First-principles data

formula, symmetry, theory, equilibrium volume predicted by a machine-learned interatomic potential [Å^3/atom], "E_f (MLIP energies, MLIP-relaxed geometries) [eV/atom]", machine-learned force field energy above the hull of competing phases at MLFF-optimised geometries [meV/atom]
Nb2I7Cl, Cc, "the learned potential PET-MAD, at its own relaxed structure and not DFT's", 39.82, -0.648, 62
U2C2As, "C2/m, no. 12", "the learned potential PET-OMATPES, at its own relaxed structure and not DFT's", 17.40, -0.651, -22
Cu4Sc3Zr2S10, Cm, "the learned potential PET-MAD, at its own relaxed structure and not DFT's", 19.23, -1.483, 52
Li3Ag2FeCl8, "C2/m, no. 12", "the learned potential PET-OMATPES, at its own relaxed structure and not DFT's", 20.56, -1.336, 46
Ti4Ni6Si5, "I4/mmm, no. 139", "the learned potential PET-OMATPES, at its own relaxed structure and not DFT's", 12.60, -0.675, 115
ScSn2F7, "P4_2/mnm, no. 136", "the learned potential PET-MAD, at its own relaxed structure and not DFT's", 19.98, -3.040, 112
RhIn5, Fmmm, "the learned potential PET-MAD, at its own relaxed structure and not DFT's", 24.10, -0.175, 97
CeMnOs2Si2, "Cmmm, no. 65", "the learned potential PET-OMATPES, at its own relaxed structure and not DFT's", 16.25, -0.566, 105
Ca6Mg14Ni9, "Fm-3m, no. 225", "the learned potential PET-OMATPES, at its own relaxed structure and not DFT's", 19.63, -0.052, 85
Li3Ca4Rh9B2, R-3m, "the learned potential PET-MAD, at its own relaxed structure and not DFT's", 15.26, -0.299, 162
Nd2Zn4Sb2As3, "R-3m, no. 166", "the learned potential PET-OMat, at its own relaxed structure and not DFT's", 25.27, -0.569, 17
S3Cl4O4, "P1, no. 1", "the learned potential PET-MAD, at its own relaxed structure and not DFT's", 27.42, -0.655, 99